[hybrid DFT (HSE06)] MgFeBi₂O₆ in R3: average DOS within approximately ±0.4 eV of the Fermi level = 0.204 states/eV per atom, spin polarisation in the vicinity of the Fermi level = 98.65 %, largest single-site spin moment (m_max) = 3.668 μB